A two-dimensional (2D) nanosheet of WSSe was studied in PBEsol (remark: doubtful), where its electron affinity (EA) equals 3.97 eV.
TaTiC2 (space group #123) was studied in PBE, where its atomic volume equals 10.7 Å³ per atom.
Within PBE+D3(BJ), ordered SnSSe0.5Te0.5 (space group #156) is found to have a ΔEf of -0.34 eV per atom.
ordered CuIn0.5Ga0.5Te2 (space group #82) was studied in PBE, where its atomic volume equals 30.5 Å³ per atom.
vanadium dioxide (VO2) (space group #139) was studied in PBEsol, where its D(E) averaged from about 0.4 eV below to about 0.4 eV above EF equals 0.481 states/eV per atom and its DOS spin polarization near EF equals 52.36 %.
K2ClBr (space group R-3m) was studied in vdW-DF2, where its atomic volume equals 34.9 Å³ per atom.
Within r²SCAN+D3(BJ), HgBr (space group I4/mmm) (+1.6% uniaxial strain along [100], other dimensions held) is found to have a mean distance to the closest neighbouring atom of 2.584 Å, a shortest Hg–X distance (X in the first shell) of 2.584 Å and a largest Hg–ligand distance in the first coordination shell of 2.593 Å.
TaPtNi2Si4 (space group #6) was studied in PET-OMat-S (machine-learned potential), where its atomic volume equals 14.3 Å³ per atom.